Calculations on TiVInC (space group P63mc) with PBEsol yield a D(E) averaged from about 0.2 eV below to about 0.2 eV above E_F of 0.608 states/eV per atom.

Calculations on Zr substituting for Fe (next to 8 Fe) in D03 Fe3Ga (space group Fm-3m) (1 in 24) with r2SCAN yield a substitution energy of 0.58 eV.

Calculations on a neutral Mg vacancy defect (Vac_{Mg}) (next to 4 Mg and 12 Ni) in Mg3Ni8Sn (space group Cm) (36-atom supercell) with r2SCAN yield a D(E) averaged from about 0.4 eV below to about 0.4 eV above E_F of 0.939 states/eV per atom.

Calculations on a two-dimensional crystal of NbSn2S6 (space group R-3) (N = 2 layers) with LDA yield a D(E) averaged from about 0.2 eV below to about 0.2 eV above E_F of 0.228 states/eV per atom.

Calculations on Cu3Sc2InO6 (space group C2/m) with optPBE-vdW yield a K_0 of 128 GPa.

With BEEF-vdW, we obtain for Sr-site Hf (Hf_{Sr}) (next to 8 Ag and 4 Zn) in Sr2Ag3Zn (space group Fmmm) (1 of 12 replaced) a D(E) averaged from about 0.4 eV below to about 0.4 eV above E_F of 0.575 states/eV per atom.

With HSE03, we obtain for a neutral S vacancy defect (Vac_{S}) (site 5 of 5) in a sheet of Pt3TeS5 (27-atom supercell) a computed max. energy gap near E_F of 0.654 eV and a computed energy gap between occupied and unoccupied states of 0.654 eV.

Calculations on N substituting for O (site 1 of 4) in Gd3SbO7 (space group Cmcm) (1 in 28) with PBEsol (remark: doubtful) yield a lattice constant a of 7.444 angstrom, a lattice parameter b of 10.62 angstrom, a lattice parameter c of 7.536 angstrom, a mean distance between the dopant and its 4 nearest neighbours of 2.312 angstrom and a relative change in mean atomic volume of 0.086 %.